First-principles data

crystal; case; method; remark; shortest bond from adsorbate Zn to surface Al [Å]; largest change in Zn-C bond length on adsorption [Å]; largest change in C-C bond length on adsorption [Å]
ZnEt2 adsorbed on bare Al(111); coverage 0.91 per nm², intact; r2SCAN+rVV10; at best metastable, as a reacted form is lower in r2SCAN+rVV10; 2.58; 0.078; -0.011